DFT results

Crystal & Space group & System & Functional & Theoretical electronic band gap [eV] \\
\hline
Al$_{2}$Ge$_{2}$O$_{7}$ & C2/m, monoclinic & - & DFT-HSE06 & 5.74 \\
SiSe & Cmc2$_{1}$, orthorhombic & - & DFT (LDA) & 0.42 \\
BaPdH6 & R-3m & on the lattice of SrPdH6 & HLE17 & 2.49 \\
SiBr$_{4}$ & I-42m, tetragonal & at 1 GPa & DD-RSH-CAM & 7.12 \\